Computed values

When CaEu₂AsBr₃ (P4/mmm) is calculated with r2SCAN+rVV10, the ⟨V_Bader⟩(Ca) is 14.8 Å³, the ⟨V_Bader⟩(Eu) is 20.8 Å³, the ⟨V_Bader⟩(As) is 41.9 Å³ and the ⟨V_Bader⟩(Br) is 39.5 Å³.
We ran r2SCAN+rVV10 on Cs₂Li₄BiSb (Pmm2) and found that its ⟨V_Bader⟩(Cs) is 45.9 Å³, its ⟨V_Bader⟩(Li) is 4.5 Å³, its ⟨V_Bader⟩(Bi) is 74.5 Å³ and its ⟨V_Bader⟩(Sb) is 72.7 Å³.
We ran r2SCAN meta-GGA on Sr₂Ag₅Ga₃ (P-4m2) and found that its ⟨V_Bader⟩(Sr) is 19.8 Å³, its ⟨V_Bader⟩(Ag) is 23.7 Å³ and its ⟨V_Bader⟩(Ga) is 21.0 Å³.
When Cs₂Li₂PaTe₄ (C2/m) is calculated with r2SCAN+rVV10, the ⟨V_Bader⟩(Cs) is 40.1 Å³, the ⟨V_Bader⟩(Li) is 4.0 Å³, the ⟨V_Bader⟩(Pa) is 23.7 Å³ and the ⟨V_Bader⟩(Te) is 52.0 Å³.